| crystal | system | method | remark | dissociation energy at 0 K [eV] |
|---|---|---|---|---|
| gas-phase dissociation ScCl2(NEt2)⁻ → ScCl2⁻ + NEt2 | - | ωB97M-V//ωB97X-D3(BJ) | not checked against measurements; unsure, as CCSD(T) disagrees | 3.36 |
| gas-phase dissociation CrCp(CO)2(NO)⁻ → CrCp(CO)2 + NO⁻ | - | ωB97M-V//ωB97X-D3(BJ) | not checked against measurements; the double hybrid and the other functionals disagree; spin-contaminated | 2.78 |
| gas-phase dissociation VH(NHMe)3⁻ → VH(NHMe)2⁻ + NHMe | - | ωB97M-V//ωB97X-D3(BJ) | not checked against measurements; unsure, as CCSD(T) disagrees | 3.30 |
| the gas-phase dissociation La(NMe2)2(OH)⁺ → La(NMe2)2⁺ + OH | - | ωB97M-V//ωB97X-D3(BJ) | not checked against measurements | 3.26 |
| the gas-phase dissociation TaCl4(hfac)⁺ → TaCl3(hfac) + Cl⁺ | hfac: hexafluoroacetylacetonato | ωB97M-V//ωB97X-D3(BJ) | not checked against measurements | 6.49 |
| gas-phase dissociation Mn(OH)(acac)⁺ → Mn(acac) + OH⁺ | acac: acetylacetonato | ωB97M-V//ωB97X-D3(BJ) | not checked against measurements | 9.79 |
| gas-phase dissociation MgCp(NEt2)⁺ → MgCp + NEt2⁺ (rearranged) | - | ωB97M-V//ωB97X-D3(BJ) | not checked against measurements | 1.44 |
| gas-phase dissociation GaCl2(iPr-amd)⁻ → GaCl2 + iPr-amd⁻ | iPr-amd: N,N'-diisopropylacetamidinato | ωB97M-V//ωB97X-D3(BJ) | not checked against measurements | 2.67 |
| gas-phase dissociation Ni(OH)(dmamp)⁻ → Ni(OH)⁻ + dmamp | dmamp: 1-dimethylamino-2-methyl-2-propoxo | ωB97M-V//ωB97X-D3(BJ) | not checked against measurements; a ground state's spin is unsure | 4.08 |
| gas-phase dissociation AsH2(hmds)⁺ → AsH(hmds) + H⁺ | hmds: bis(trimethylsilyl)amido | ωB97M-V//ωB97X-D3(BJ) | not checked against measurements | 8.49 |
| gas-phase dissociation Ta(CH2SiMe3)Cl4⁺ → Ta(CH2SiMe3)Cl3⁺ + Cl | - | ωB97M-V//ωB97X-D3(BJ) | not checked against measurements; the ion is at best metastable | 1.21 |
| gas-phase dissociation SeH(NEt2)⁺ → SeH + NEt2⁺ (rearranged) | - | ωB97M-V//ωB97X-D3(BJ) | not checked against measurements; the ion is at best metastable | -0.45 |
| gas-phase dissociation ScH(NEtMe)2⁺ (rearranged) → Sc(NEtMe)2 + H⁺ | - | ωB97M-V//ωB97X-D3(BJ) | not checked against measurements | 9.57 |
| gas-phase dissociation PdF(acac)⁻ → PdF + acac⁻ | acac: acetylacetonato | ωB97M-V//ωB97X-D3(BJ) | not checked against measurements | 2.17 |
| gas-phase dissociation AsMe2(OSiMe3)⁺ → AsMe2 + OSiMe3⁺ (rearranged) | - | ωB97M-V//ωB97X-D3(BJ) | not checked against measurements | 1.72 |
| gas-phase dissociation Mo(NtBu)2(NMe2)2⁺ → Mo(NtBu)2(NMe2) + NMe2⁺ (rearranged) | - | ωB97M-V//ωB97X-D3(BJ) | not checked against measurements | 1.95 |
| gas-phase dissociation Ni(dmae)2⁻ → Ni(dmae)⁻ + dmae | dmae: 2-dimethylaminoethoxo | ωB97M-V//ωB97X-D3(BJ) | not checked against measurements; a ground state's spin is unsure | 4.32 |
| the gas-phase dissociation Sn(hmds)(OH)⁺ → Sn(OH) + hmds⁺ (rearranged) | hmds: bis(trimethylsilyl)amido | ωB97M-V//ωB97X-D3(BJ) | not checked against measurements | 1.28 |
| gas-phase dissociation Zr(NHMe)(NMe2)3⁺ → Zr(NHMe)(NMe2)2 + NMe2⁺ (rearranged) | - | ωB97M-V//ωB97X-D3(BJ) | not checked against measurements | 2.71 |
| gas-phase dissociation P(OH)(OiPr)2⁻ (in loosely held pieces) → P(OiPr)2⁻ + OH | - | ωB97M-V//ωB97X-D3(BJ) | not checked against measurements | 3.90 |
| gas-phase dissociation La(SiMe3)Cl2⁻ (rearranged) → LaCl2⁻ + SiMe3 | - | ωB97M-V//ωB97X-D3(BJ) | not checked against measurements | 2.32 |
| gas-phase dissociation Sn(SMe)4⁺ → Sn(SMe)3 + SMe⁺ (rearranged) | - | ωB97M-V//ωB97X-D3(BJ) | not checked against measurements | 2.45 |